Simulation summary

According to HSE06 at r²SCAN's lattice, a complex of interstitial C and a Si antisite on the C site (C_i–Si_C) in 4H-silicon carbide (4H polytype, charge 0, C1 symmetry, local vibrational mode: the 2nd highest of 3) (remark: may lie within the host's longitudinal optical band) has a harmonic vibrational frequency of 1017 cm-1.
At the rev-vdW-DF2 level, the band of the Hf-H stretch of HfH bonded to five C, N and O (one mode per cell) at the reacting site after the step O-Hf(C5H5)(NMe2)2* → O-HfH(C5H5)(NMe2)* + MeN=CH2 (earlier: HfCp(NMe2)3 binds at O-H and loses NMe2 as HNMe2) on α-cristobalite SiO2(101) with 4.9 single silanols per nm² (1.6 nm² cell) (remark: such values missed their lab check in r2SCAN+rVV10; the product may have lower forms) shows a harmonic frequency of 1516 cm-1.
At the PBEsol level, interstitial H in 2H-MoS2 in P63/mmc (2H polytype, at the measured lattice, charge -1, Cs symmetry, local vibrational mode: the 3rd highest of 3, a bend or wag of H across its bond to S) shows a harmonic vibrational frequency of 604 cm-1.
At the RPBE at r²SCAN's lattice level, a complex of an O interstitial and C on the N site (O_i–C_N) in beta-silicon nitride in No. 176 (charge +1, Cs symmetry, local vibrational mode: the 2nd highest of 2, in a phonon gap) (remark: its lab check passed, but had no case like this) shows a harmonic vibrational frequency of 794 cm-1.
According to PBEsol, the band of the twist of CH2 bonded to C and N (3 modes per cell) at the reacting site after the step Si-H* + Hf(NEtMe)4 → Si-Hf(NEtMe)3* + HNEtMe on Si(100)-(2×1), with one H on each dimer atom (1.2 nm² cell) (remark: the product may have lower forms) has a harmonic freq. (intensity-weighted avg.) of 1279 cm-1.
At the RPBE at r²SCAN's lattice level, a complex of an O-site vacancy and C on the O site (VO–CO) in α-aluminum oxide (charge 0, C1 symmetry, local vibrational mode: the highest of 2) (remark: its lab check passed, but had no case like this) shows a harmonic vibrational frequency of 1057 cm-1.
At the r²SCAN+rVV10 level, the band of the Si-O stretch of O bonded to three Mg and Si (one mode per cell) at the reacting site after the step O-H* + SiMe3(NMe2) → O-SiMe3* + HNMe2 on hydroxylated MgO(111), with 13.1 bridging OH per nm² (in-plane cell area of 0.9 nm²) (remark: such values missed their lab check in r2SCAN+rVV10; the product may have lower forms) shows a harmonic frequency of 972 cm-1 and a harmonic band position after H → D exchange of 945 cm-1.
According to rev-vdW-DF2, the band of the Ru-O stretch of O bonded to Mo and Ru (one mode per cell) at the reacting site after the step MoOCl4 → MoOCl3* + Cl* on bare Ru(0001) (1.0 nm² cell) (remark: such values missed their lab check in r2SCAN+rVV10; the product may have lower forms) has a harmonic frequency of 379 cm-1.
According to r2SCAN, a complex of a H interstitial and an Al-site vacancy (H_i–V_Al) in 2H-aluminum nitride (charge -2, Cs symmetry, local vibrational mode: the highest of 3, mainly a stretch of N-H) has a harmonic vibrational frequency of 3226 cm-1, a harmonic vibrational frequency of the deuterated defect (H → D) of 2356 cm-1 and a harmonic frequency ω with nitrogen-15 substituted for one nitrogen-14 atom at a distance of 1.03 Å from the defect's hydrogen of 3219 cm-1.
At the RPBE at r²SCAN's lattice level, a complex of a H interstitial and C on the O site (H_i–C_O) in hafnia in No. 29 (charge -3, at a 4-fold site of O, C1 symmetry, local vibrational mode: the 3rd highest of 4) shows a harmonic vibrational frequency of 1043 cm-1.
According to RPBE at r²SCAN's lattice, a complex of N on the O site and N on the O site (NO–NO) in ordered Hf0.5Zr0.5O2 in No. 7 (polar orthorhombic phase, Hf and Zr in alternate (001) planes, charge +4, at a 4-fold site of O, C1 symmetry, local vibrational mode: the only one, mainly a stretch of N-N) (remark: its lab check passed, but had no case like this) has a harmonic vibrational frequency of 2110 cm-1.
According to PBEsol, the band of the bend of OH bonded to Ga and In (the 3rd highest in wavenumber of 3 such; 2 modes per cell) on amorphous InGaZnO4 with 6.9 OH/nm² (in-plane cell area of 1.2 nm²) (remark: such values missed their lab check in r2SCAN+rVV10; one small patch, and a learned potential made the glass) has a harmonic freq. (intensity-weighted avg.) of 810 cm-1.